compound & space group & case & theory & remark & relative lowering of the 300 K lattice thermal conductivity [%] & additional thermal resistivity at room temperature [m K/kW] \\
\hline
AlSb (aluminum antimonide) & F-43m & O interstitial (O_{i}), neutral, 1e20 defects/cm³ & r²SCAN + T-matrix and Boltzmann transport & this method missed its lab check; rough, as an atom is too loosely held to be harmonic & 59 & 23 \\
zinc-blende SiC & - & substitutional F impurity at the C site (F_{C}), charge +2, 1 unpaired electron, no free-carrier scattering, 1e20 defects/cm³ & PBEsol (partly with r²SCAN force constants) + T-matrix and Boltzmann transport & the same calculation in r2SCAN missed its lab check on dopants that give free carriers; the defect's scattering is probably a little low; leaves out scattering by the defect's spin or reorientation; may not be converged in the phonon mesh; from a small supercell, whose images affect the defect strongly; rough, as an atom is too loosely held to be harmonic & 62 & 3.4 \\
MgO & Fm-3m & interstitial Cu, charge +2, 1 unpaired electron, no free-carrier scattering, 1e20 defects/cm³ & PBEsol (partly with r²SCAN force constants) + T-matrix and Boltzmann transport & the same calculation in r2SCAN missed its lab check on dopants that give free carriers; the defect's scattering is probably a little low; leaves out scattering by the defect's spin or reorientation; may not be converged in the phonon mesh; rough, as an atom is too loosely held to be harmonic; sensitive to a small gap between the defect's levels & 45 & 15 \\
ZnTe & F-43m & Si on Te's site, charge -2, no free-carrier scattering, 1e20 defects/cm³ & PBEsol (partly with r²SCAN force constants) + T-matrix and Boltzmann transport & the same calculation in r2SCAN missed its lab check on dopants that give free carriers; the defect's scattering is probably a little low; the change in the bonds probably reaches beyond the atoms calculated & 27 & 17 \\
zinc-blende ZnSe & F-43m & Ge on Zn's site, neutral, 1e20 defects/cm³ & r²SCAN + T-matrix and Boltzmann transport & this method missed its lab check & 44 & 44 \\